DFT results

Task: estimate the LAK on r2SCAN geometries result for InAlP2 (P-4m2) with S on 1.56% of the P sites (3.4×10²⁰ cm⁻³) (ordered alloy, periodic array of neutral dopants, at the undoped r2SCAN lattice, no spin-orbit coupling) (remark: not checked against measurements).
Answer: height of the conduction valley at 0.21 of the Γ-to-Z distance above the conduction band minimum in the pristine host 0.137 eV, change on doping in the energy of the conduction valley at 0.21 of the way from Γ to Z relative to the band edge 0.000 eV, separation of the R conduction valley above the conduction band edge in the pristine host 0.323 eV and variation with doping of Ec,R − E_CBM -0.003 eV